Calculated properties

hexagonal NaSrP in P-62m, hexagonal by G₀W₀@r2SCAN, before the exciton -> calculated QP gap E_g (G₀W₀, no e–h interaction) 2.54 eV
tetragonal KBa2AgO4 in I4/mmm, tetragonal by G₀W₀@r2SCAN, before the exciton -> calculated QP gap E_g (G₀W₀, no e–h interaction) 3.75 eV
Cs2(NO3)F in Cm by G₀W₀@r2SCAN, before the exciton -> calculated QP gap E_g (G₀W₀, no e–h interaction) 7.90 eV
orthorhombic CaAl2Se4 in Cccm, orthorhombic by G₀W₀@r2SCAN, before the exciton -> calculated QP gap E_g (G₀W₀, no e–h interaction) 4.54 eV
triclinic Cs4Te2Se3S in P1, triclinic by G₀W₀@r2SCAN, before the exciton -> calculated QP gap E_g (G₀W₀, no e–h interaction) 2.18 eV
orthorhombic scandium oxide chloride (ScOCl) in Pmmn, orthorhombic by G₀W₀@r2SCAN, before the exciton -> calculated QP gap E_g (G₀W₀, no e–h interaction) 7.33 eV
monoclinic rubidium germanium trichloride (RbGeCl3) in P2_1/m, monoclinic by G₀W₀@r2SCAN, before the exciton -> calculated QP gap E_g (G₀W₀, no e–h interaction) 6.12 eV
Na2PdP2S6 in C2/m by G₀W₀@r2SCAN, before the exciton -> calculated QP gap E_g (G₀W₀, no e–h interaction) 2.27 eV
cubic Li3HSe in Pm-3m, cubic by G₀W₀@r2SCAN, before the exciton -> calculated QP gap E_g (G₀W₀, no e–h interaction) 5.45 eV
cubic Ba2BiScO6 in Fm-3m, cubic by G₀W₀@r2SCAN, before the exciton -> calculated QP gap E_g (G₀W₀, no e–h interaction) 3.83 eV
inverse perovskite LiSrH3 in Pm-3m by G₀W₀@r2SCAN, before the exciton -> calculated QP gap E_g (G₀W₀, no e–h interaction) 3.94 eV
orthorhombic Na2PdP2O7 in Imm2, orthorhombic by G₀W₀@r2SCAN, before the exciton -> calculated QP gap E_g (G₀W₀, no e–h interaction) 4.68 eV
tetragonal lead bismuth oxybromide (PbBiO2Br) in I4mm, tetragonal by G₀W₀@r2SCAN, before the exciton -> calculated QP gap E_g (G₀W₀, no e–h interaction) 3.09 eV
trigonal Tl3(BH4)Br2 in P3m1, trigonal by G₀W₀@r2SCAN, before the exciton -> calculated QP gap E_g (G₀W₀, no e–h interaction) 4.25 eV
cubic TlBa2NbO6 in Fm-3m, cubic by G₀W₀@r2SCAN, before the exciton -> calculated QP gap E_g (G₀W₀, no e–h interaction) 4.01 eV
rhombohedral caesium trifluoride (CsF3) in R-3m, rhombohedral by G₀W₀@r2SCAN, before the exciton -> calculated QP gap E_g (G₀W₀, no e–h interaction) 6.42 eV